Calculated properties

Crystal & Symmetry & Case & Theory & Remark & Result \\
\hline
hydroxylated α-Al2O3(0001) slab carrying 15.3 bridging OH groups per square nanometer of surface & - & C atom (in C5H5Mg; bonded to H, 2 C and Mg; one of 5 alike) of the adsorbed product of the step O-H* + MgCp2 → O-Mg(C5H5)* + CpH, surface coverage 0.73 nm⁻² & r2SCAN ΔSCF on r2SCAN+rVV10 geometries & its lab check passed, but had no case like this; the product may have lower forms & C 1s XPS binding energy referred to the vacuum level of the surface before adsorption and calibrated to a single measured peak 288.16 eV \\
amorphous In-Ga-Zn oxide (In:Ga:Zn = 1:3:6) & - & Zn atom (bonded to 4 O; 3.31 Å from the defect) at an O vacancy (charge 0; the missing O was bonded to 2 Ga and 2 Zn; nearest metals Ga at 1.4 Å, Ga at 1.6 Å, Zn at 2.1 Å, Zn at 2.5 Å and Zn at 3.3 Å) & DFT-r2SCAN & not checked against measurements; a learned potential made the glass; with the core hole its sign may differ & initial-state Zn 1s core-level binding energy shift relative to the Zn average in the defect-free film -0.13 eV; initial-state Zn 1s core-level binding energy shift relative to the same atom in the defect-free structure -0.10 eV \\
•N≡Ga3 center near the interface of Al2SiO5 on GaN(0001) & - & 1.1 Å into the GaN from interface 2, the N face, (000-1), of GaN against Al2SiO5, total charge 0, reaction: among the atoms of N• + H2, a step that breaks N-H and forms N-H & HSE06 + transition-state theory with a kT/h prefactor & one path at one site in one model; a more direct path may be much lower; the dangling bond's spin starts on another atom; not checked against measurements & log10 of the zero-point-energy-corrected forward reaction frequency in Hz (s⁻¹) at 125 °C 4.2; log10 of the zero-point-energy-corrected forward reaction frequency in Hz (s⁻¹) at 400 °C 8.0; log10 of the reverse-reaction rate per second with zero-point vibrational energy correction, 125 °C 4.2; log10 of the reverse-reaction rate per second with zero-point vibrational energy correction, 400 °C 8.0 \\
Mo(110) (clean surface) & - & ordered monolayer of the phosphonic acid C12H11O3P (R-PO(OH)2 → RPO3H* + ½ H2, R = biphenyl-4-yl), coverage 4.77 molecules nm⁻², 2 per surface cell & rev-vdW-DF2 & this kind of calculation missed its lab check; such changes were mostly too negative & work function shift relative to the uncoated surface -2.39 eV \\
a-Si:H with 10 at.% H (H12Si108 model) & - & reaction Si-H + HF → Si-F + H2 of one molecule with one Si-H bond, at one 1.49 Å bond picked for a low transition state, with the attacked Si bonded to H at 1.49, H at 1.49, Si at 2.30 and Si at 2.30 Å, and the leaving H to Si at 1.49 Å, the 1st of 2 such & transition-state theory on r2SCAN+rVV10 & not checked against measurements; a learned potential made the glass; other bonds change too; some cells of the glass have a lower form; may be several orders of magnitude too high; the highest of 2 saddles; no tunnelling or back reaction & log10 of the reaction rate per bond in s⁻¹ at 25 °C, in equilibrium with the gas at 1 bar -10.0 \\
Hf(OMe)4 adsorbed on amorphous Si3N4 with 4.3 NH2 and 4.3 NH per nm² & - & molecular adsorption, coverage 0.86 nm⁻² & RPBE-D3//r2SCAN+rVV10 & not checked against measurements; one small patch, and a learned potential made the glass; counts from the monomer, though the vapour can be largely dimers; the surface is metastable, as it has a lower form & adsorption energy (negative if bound) -1.94 eV \\
Si + Re system (two neutral atoms in free space) & - & lowest electronic state obtained, classical binary collision, repulsive part of the potential only, energy in the centre-of-mass frame & scalar-relativistic PBE0 & not checked against measurements & momentum-transfer cross section at 100 eV 3.93 Å²; momentum-transfer cross section at 300 eV 2.42 Å²; momentum-transfer cross section at 1000 eV 1.26 Å²; momentum-transfer cross section at 3000 eV 0.642 Å² \\
PtLuSi & Pnma, #62 & relaxed using the r2SCAN functional, b the shortest axis and c the longest & LAK & - & vF (Fermi-surface average) 6.38 ×10⁵ m/s \\
Rb + Y system (two neutral atoms in free space) & - & lowest electronic state found, relative to the separated-atom limit & scalar-relativistic PBE0 & not checked against measurements & pair interaction energy at an interatomic distance of 2.2 Å 3.117 eV; pair interaction energy at an interatomic distance of 2.4 Å 1.595 eV; pair interaction energy at an interatomic distance of 2.6 Å 0.787 eV; pair interaction energy at an interatomic distance of 2.8 Å 0.324 eV; pair interaction energy at an interatomic distance of 3 Å 0.053 eV; pair interaction energy at an interatomic distance of 3.25 Å -0.112 eV \\
SiO2 on Si0.75Ge0.25(110) strained to Si & - & Si atom (bonded to 3 O at 1.63 to 1.64 Å and 1 Si at 2.55 Å; 1.4 Å from the defect's centre; 4.5 Å into the amorphous SiO2 from the interface) at an O vacancy (charge 0; 5.5 Å into the amorphous SiO2 from the interface) in a stack & DFT-HSE06 & one small model of the interface & ground-state IAO charge of Si 1.38 e \\
the gas-phase reaction ReBr → Re + Br & - & - & PBE0-D3(BJ) & a ground state's spin is unsure & length of the Re-Br bond to the dissociating ligand before dissociation 2.319 Å; total Wiberg-Mayer bond order to the leaving ligand 1.17; relaxed force constant of the bond that breaks 265 N/m; atoms-in-molecules (AIM) charge on the leaving ligand in the reactant -0.39 e; unrelaxed electronic dissociation energy 262 kJ mol⁻¹ \\
Si & P63/mmc, #194 & I1 stacking fault on (0001), with a periodicity of 48 Å & HSE06 on r2SCAN geometries & a shift away from the gap comes only from the repetition & calculated narrowing of the energy gap Eg -0.014 eV; valence band maximum relative to that of the perfect crystal -0.014 eV; ΔEc relative to the perfect crystal (positive = higher in energy) 0.000 eV \\